Calculated properties

| crystal | symmetry | case | theory | result | measured |
|---|---|---|---|---|---|
| orthorhombic calcium zirconium oxide | - | Si substituting for O (Si_O) (3-fold site), 1 in 24 | HISS | calculated widest DOS gap near the Fermi level EF 2.584 eV; calculated energy gap between occupied and unoccupied states 1.851 eV; total magnetic moment per cell 2 Bohr magnetons; max. atomic spin moment ms 0.788 Bohr magnetons | - |
| AlN6Sc4Y | C2/m | Sr substituting for Sc (Sr_Sc) (site 1 of 2), 1 in 16 | HSE06 | calculated widest DOS gap near the Fermi level EF 1.315 eV; calculated energy gap between occupied and unoccupied states 0.000 eV | - |
| zinc-blende indium(III) nitride | - | Se substituting for N (Se_N), 1 in 16 | HSE06 | calculated widest DOS gap near the Fermi level EF 0.250 eV; calculated energy gap between occupied and unoccupied states 0.000 eV | undoped InN (zincblende, F-43m): band gap 0.61 eV (direct) |
| lithium indium diphosphate | P21 | Na substituting for Li (Na_Li), 1 in 6 | HSE06 | calculated widest DOS gap near the Fermi level EF 6.132 eV; calculated energy gap between occupied and unoccupied states 6.132 eV | - |
| SeTeZn2 | P3m1 | In substituting for Zn (In_Zn) (next to 1 Se and 3 Te), 1 in 18 | HSE06 | calculated widest DOS gap near the Fermi level EF 1.353 eV; calculated energy gap between occupied and unoccupied states 0.000 eV | undoped ZnSe0.5Te0.5 (alloy, F-43m): band gap 2.3 eV |
| AsGePZn | I212121 | - | HSE06 | calculated widest DOS gap near the Fermi level EF 1.633 eV; calculated energy gap between occupied and unoccupied states 1.633 eV | - |
| AlBP2 | Pmn21 | In substituting for Al (In_Al), 1 in 8 | HISS | calculated widest DOS gap near the Fermi level EF 1.405 eV; calculated energy gap between occupied and unoccupied states 1.405 eV | - |
| Mo4S7Te | P3m1 | neutral S-site vacancy (V_S) (site 6 of 7), 36-atom cell | MN12-SX | calculated widest DOS gap near the Fermi level EF 0.261 eV; calculated energy gap between occupied and unoccupied states 0.261 eV | - |